Simulation summary

crystal; system; method; remark; result
unsupported (100) nanosheet comprising 8 cationic layers of t-Hf0.5Zr0.5O2 (P42/nmc); indexing cell 3.6 × 3.6 × 5.2 Å, alternate-plane Hf/Zr order, substitution per face: 1 × (2 F for one O) per 37 Å²; r2SCAN on r2SCAN+rVV10 geometries; not checked against measurements; parent bulk phase energy with the monoclinic (P21/c) bulk set to zero 113.7 meV per cation
vacuum-separated HfO2 (101) slab containing 8 cation planes and constructed from the non-centrosymmetric orthorhombic structure (space group Pca2_1); polar axis [001], clean surfaces, cell relaxed in plane, unrelaxed areas, surfaces named by the polarization before relaxation; HSE06 on r2SCAN+rVV10 geometries; not checked against measurements; parent bulk phase energy with the monoclinic (P21/c) bulk set to zero 72.4 meV per cation
vacuum-separated ZrO2 (011) slab containing 8 cation planes and constructed from the non-centrosymmetric orthorhombic structure (space group Pca2_1); polarization along c, fluorine substituted for oxygen 2:1 on both surfaces, 3 O replaced per surface per 38 Å² cell; LDA on r2SCAN+rVV10 geometries; not checked against measurements; "parent bulk phase energy with the monoclinic (P21/c) bulk set to zero 40.1 meV per cation; vacuum level on the side the polarization points toward minus that on the opposite side -1.58 eV"